DFT-PBEsol gives a Ti vacancy in a stack of amorphous HfO2 between TiN(001) electrodes (depth in electrode 4.2 Å (from interface 1), coordination 6 N, sheet density 8.6×10¹³ cm⁻²) (remark: one site in one model; not checked against measurements) an E^f at the electrode EF against elemental hcp Ti of 3.95 eV.